BaSb2O6 [P-31m] by Boltzmann equation in r2SCAN => share of the lattice thermal conductivity that is tunnelling between modes at 300 K by the Boltzmann equation in r2SCAN 2.26 %, ratio of the best direction's lattice thermal conductivity to the worst's at 300 K by the Boltzmann equation in r2SCAN 2.61, lattice thermal conductivity in r2SCAN at 300 K in the worst direction 4.03 W/(m K), mean width of the phonons, as a share of their frequency, at 300 K by the Boltzmann equation in r2SCAN 0.93 %, mean lattice thermal conductivity at 300 K by the Boltzmann equation in r2SCAN 8.37 W/(m K)